PtNi$_{3}$Si$_{4}$ in Pm, ε$_{biax}$ = +1.5% in the (001) plane, all other strains zero by GFN1-xTB (tight binding) (remark: doubtful: it relaxed to a cell whose proportions differ from the given one's by over 8%) -> energy relative to the unstrained cell 4.072 meV/atom, mean in-plane stress, positive in tension 2.640 GPa